DFT results

* Fe-Co-Pt compound Fe₂CoPt in P6̄m2: DFT (LDA) (remark: doubtful: it includes the strain energy of another functional's geometry) ΔEf 0.10 eV atom⁻¹
* Bi3SbTe6 in R-3m, R-3m order with 0% unlike pairs: r2SCAN+rVV10 density 7.274 g/cm3, nearest-neighbor distance averaged over all atoms 3.088 Å, cell length a 4.370 Å, lattice constant c 125.4 Å